Calculated properties

## ScTaO4 (scandium tantalate) (space group P-4m2, tetragonal)
LDA (VWN) results
calculated band-gap energy: 2.5 eV

## LaYAl2O6 (space group I-42m), at 16 GPa
SevenNet-0 (machine-learned potential) results
V/N: 10 Å3/atom

## O8 Ti3 Zr1 (space group C222, orthorhombic), under biaxial strain of +2.4% in the (100) plane, other dimensions fixed
GFN1-xTB (tight binding) results
remark: doubtful
hole effective mass m_h* harmonically averaged over directions: 2.586 m_0

## Cs1 I6 Pb2 Rb1 (space group P4/mmm, tetragonal), under 4.5 GPa
HSE06 results
calculated direct band gap: 1.180 eV

## Ge3 O8 Si1 (space group R-3, rhombohedral), under biaxial strain of +2.4% in the (0001) plane
GW (G0W0 from PBEsol) results
calculated band-gap energy: 2.6 eV

## Ag1 Fe3 (space group Pm-3m, cubic)
PBE results
net spin moment: 2.0 μB/atom

## Hf1 Sb2 Sr1 Te2 (space group P4mm, tetragonal)
PBEsol results
V/N: 28 Å3/atom

## SnGeTe2 (space group R3m)
PBE results
frequency of the lowest Γ-point optical mode (negative values denote imaginary frequencies): 56.12 cm-1